Crystal & Symmetry & Case & Method & Result \\
\hline
Zr3KO2N2 & R3m & - & r2SCAN & ρ 5.82 g/cm^3; cohesive energy E_c 6.36 eV/atom; total DOS at the Fermi energy 0.534 per eV per atom \\
Sn2Ca3Sb2Te2 & P-3m1 & - & r²SCAN+rVV10 & ρ 5.08 g/cm^3; cohesive energy E_c 3.78 eV/atom \\
VTiO4 & Pma2 & - & HSE06 & volume 11.1 A^3/atom \\
Ta2CN & P6_3/mmc & - & r2SCAN & bulk modulus B_0 329 GPa \\
Pt2Ti & Immm & (001)-oriented surface & r2SCAN & surface energy per unit area 2.09 J m-2 \\
Zr8Ti4In4C6Bi3As & P-3m1 & (0001)-oriented surface, slab: large & learned potential, on a structure that it relaxed and DFT didn't & MLIP adsorption energy of H (MLIP-relaxed structure, no DFT relaxation) 0.62 eV; E_ads of OH (MLIP energy and geometry, no DFT relaxation) 1.26 eV; MLIP-predicted ΔE_H* − ΔE_OH* on a structure relaxed with the MLIP only -0.64 eV \\
Ti2Pt2Ag2O9 & P-3c1 & - & r2SCAN & ρ 7.73 g/cm^3; formation energy ΔE_cp relative to the most competing phases 60 meV atom⁻¹; cohesive energy E_c 5.02 eV/atom \\
W17GdS36 & P-6m2 & - & r²SCAN+rVV10 & volume 18.4 A^3/atom \\
Ti2Ir3Zn & C2/m & - & PBEsol & volume 14.2 A^3/atom \\
Ir4SiTe7 & R3 & (10-11)-oriented surface & r2SCAN & surface energy per unit area 0.60 J m-2 \\
BaCu2O4 & C2/m & - & r²SCAN+rVV10 & magnetic moment 0.00 μ_B/atom \\
Pa3Y3Ge2Si9 & Pmm2 & - & r2SCAN & E_f -0.60 eV/atom \\
BaSbF7 & P-1 & - & r2SCAN & modulus of rigidity 16 GPa; Young's modulus (Y) 42 GPa \\
Y2AcS4 & Cmcm & - & r2SCAN & theoretical E_gap 0.00 eV \\
TmV31C31H & C2/m & - & r2SCAN & modulus of rigidity 204 GPa; Young's modulus (Y) 497 GPa \\
InGe6Se8 & R-3 & (0001)-oriented surface & r²SCAN+rVV10 & surface energy per unit area 0.18 J m-2 \\